Computed values

| formula | space group | functional | remark | formation energy [eV atom⁻¹] |
|---|---|---|---|---|
| orthorhombic Sn2Au2CuIn | Immm, No. 71 | DFT-r2SCAN | doubtful: it relaxed to a cell whose proportions differ from the given one's by over 8% | 0.0 |
| hexagonal MoC2 | P6_222, No. 180 | DFT-PBE | - | 1.2 |
| monoclinic Pd2Co2GeSi3 | Pm, No. 6 | DFT-PBEsol | - | -0.6 |
| monoclinic V2MnMg2O8 | C2/c, No. 15 | PBE+U | - | -2.5 |
| tetragonal Ga6NbTa | P4/mmm, No. 123 | MS2 | doubtful: it includes the strain energy of another functional's geometry | -0.3 |
| orthorhombic CoMnHf | Imma, No. 74 | WC | not the ground state; doubtful: it includes the strain energy of another functional's geometry | -0.4 |
| HfZrO4 | P-4m2 | DFT (LDA) | doubtful: it includes the strain energy of another functional's geometry | -3.9 |
| tetragonal MoMgCa2O6 | I4/m, No. 87 | DFT-PBE | - | -2.6 |